Calculated properties

CoFe2Ni (P4/mmm); rev-vdW-DF2; electronic density of states at the Fermi level N(EF): 1.130 states/eV per atom; average Fermi velocity: 2.953 10⁵ m/s; spin polarisation near the Fermi level: -35.14 %; maximum site-projected spin moment: 2.479 μB
CdPbSeTe (P3m1), on the lattice of CdHgSeTe; DFT-PBE; electronic density of states at the Fermi level N(EF): 0.048 states/eV per atom
theta-TaN (P-6m2); DFT-PBE; electronic density of states at the Fermi level N(EF): 0.032 states/eV per atom
O4TiW (Cmmm), (010)-plane biaxial strain: +2%; DFT-r2SCAN; electronic density of states at the Fermi level N(EF): 0.670 states/eV per atom
Ge2NbO6Zr (P4/mmm); DFT-PBEsol; electronic density of states at the Fermi level N(EF): 0.400 states/eV per atom
AlHfW (P-6m2); DFT-PBEsol; electronic density of states at the Fermi level N(EF): 0.413 states/eV per atom; average Fermi velocity: 6.150 10⁵ m/s
AgNi2Sn (Fm-3m), under biaxial strain of +2.4% in the (111) plane, other dimensions fixed; DFT-r2SCAN; electronic density of states at the Fermi level N(EF): 0.568 states/eV per atom; average Fermi velocity: 6.297 10⁵ m/s; elastic strain energy: 16.72 meV per atom; avg. in-plane stress (+ = tension): 7.234 GPa
TlAl7 (R-3m); DFT (LDA); electronic density of states at the Fermi level N(EF): 0.405 states/eV per atom
Ba2FeHgS4 (P4/mmm), (110)-plane biaxial strain: +0.5%; DFT-PBEsol; electronic density of states at the Fermi level N(EF): 0.313 states/eV per atom; spin polarisation near the Fermi level: -75.94 %; maximum site-projected spin moment: 2.732 μB; elastic strain energy: 0.300 meV per atom; avg. in-plane stress (+ = tension): 0.365 GPa
ordered W0.5Mo0.5 (Cmmm), under biaxial strain of +2% in the (100) plane, other dimensions fixed; DFT-PBE; electronic density of states at the Fermi level N(EF): 0.530 states/eV per atom; average Fermi velocity: 7.501 10⁵ m/s; elastic strain energy: 25.92 meV per atom; avg. in-plane stress (+ = tension): 12.36 GPa
C5Sn3 (P-43m); DFT-PBE; electronic density of states at the Fermi level N(EF): 0.135 states/eV per atom
YCd4PO4 (P4/mmm); rev-vdW-DF2 (remark: doubtful: the k-mesh, or the interpolation on it, may be too coarse); electronic density of states at the Fermi level N(EF): 0.013 states/eV per atom
CFe4SnTi2 (P4/mmm); DFT-PBEsol; electronic density of states at the Fermi level N(EF): 0.197 states/eV per atom
CoLa2MnPb2 (P-4m2); DFT (LDA); electronic density of states at the Fermi level N(EF): 1.186 states/eV per atom; spin polarisation near the Fermi level: -3.84 %; maximum site-projected spin moment: 3.079 μB
C3TaVW (P3m1); DFT-PBEsol; electronic density of states at the Fermi level N(EF): 0.474 states/eV per atom
CdCu2O4Sn (P-3m1), under 20 GPa pressure; DFT-PBEsol; electronic density of states at the Fermi level N(EF): 0.392 states/eV per atom; spin polarisation near the Fermi level: -24.60 %; maximum site-projected spin moment: 0.133 μB